Simulation summary

trigonal calcium tin telluride (CaSn2Te3) (space group P-3m1, #164) by PBEsol → c13 34.75 GPa, c33 67.55 GPa, c44 41.81 GPa, ν_H 0.254, polycrystalline longitudinal elastic wave velocity v_l 3.708 km s⁻¹, aggregate shear-wave velocity V_S 2.130 km s⁻¹
tetragonal MgIn2SiN4 (space group I-42m, #121) by PBEsol → c13 131.0 GPa, c33 187.7 GPa, c44 109.8 GPa, ν_H 0.296, polycrystalline longitudinal elastic wave velocity v_l 6.802 km s⁻¹, aggregate shear-wave velocity V_S 3.659 km s⁻¹
Fe9Co2Ni (space group P4/mmm) by HSE06 → c13 113.2 GPa, c33 243.9 GPa, c44 99.87 GPa, max. atomic spin moment m_s 3.166 μ_B, ν_H 0.257, polycrystalline longitudinal elastic wave velocity v_l 6.046 km s⁻¹
tetragonal Nb-Pt-Ni compound NbPt2Ni (space group I4/mmm, #139) by GAM → c13 162.3 GPa, c33 325.0 GPa, c44 152.7 GPa, ν_H 0.274, polycrystalline longitudinal elastic wave velocity v_l 4.912 km s⁻¹, aggregate shear-wave velocity V_S 2.740 km s⁻¹
hexagonal BaGe3O4 (space group P-62c, #190), using the BaSn3O4 cell parameters by r²SCAN → c13 -0.14 GPa, c33 113.3 GPa, c44 30.80 GPa, ν_H 0.131
tetragonal manganese silver indium telluride (MnAgIn2Te4) (space group I-42m, #121) by PBEsol → c13 34.12 GPa, c33 44.52 GPa, c44 16.32 GPa, max. atomic spin moment m_s 3.923 μ_B, ν_H 0.379, polycrystalline longitudinal elastic wave velocity v_l 3.015 km s⁻¹
tetragonal titanium cobalt germanide (TiCo4Ge3) (space group I4/mmm, #139) by PBEsol → c13 163.1 GPa, c33 218.5 GPa, c44 41.41 GPa, max. atomic spin moment m_s 0.695 μ_B, ν_H 0.420, polycrystalline longitudinal elastic wave velocity v_l 5.050 km s⁻¹
rhombohedral YOBr (space group R-3m, #166), using the YOCl cell parameters by r²SCAN+D3(BJ) → c13 49.76 GPa, c33 121.9 GPa, c44 32.60 GPa, ν_H 0.299